Calculated properties

a-Al₂O₃ with an OH site density of 7.2 sites/nm², reaction OH* + APTES → C9H22NO3Si* + H2O (APTES = (3-aminopropyl)triethoxysilane), 1.11 nm² cell; HSE06-D3(BJ)//r2SCAN+rVV10 (remark: not checked against measurements; one patch of a glass that a learned potential made; the slab has a lower form); E(adsorbed products) − E(separated reactants): -1.58 eV; ΔE_r for non-interacting reactants going to non-interacting products: -0.64 eV; desorption energy of the gaseous by-product: 0.94 eV
elementary step Ir(CH₂CHCH)(CO)₃* + * → Ir(CO)₃* + CH₂CHCH* on Ir(211); r2SCAN+rVV10//rev-vdW-DF2 (remark: this method puts whole depositions too far uphill); energy change of the surface reaction, each species adsorbed on its own: -1.66 eV
reaction Al(Me-amd)(CH3)* → Al(CH3)* + Me-amd* on Ru(10-15), Me-amd: N,N'-dimethylacetamidinate; r2SCAN+rVV10//rev-vdW-DF2 (remark: this method puts whole depositions too far uphill); energy change of the surface reaction, each species adsorbed on its own: -0.41 eV
*Al(C₂H₅)F → *Al(C₂H₅) + *F on the Al/Rh-terminated RhAl(110) facet; RPBE//rev-vdW-DF2 (remark: this method puts whole depositions too far uphill); energy change of the surface reaction, each species adsorbed on its own: 0.57 eV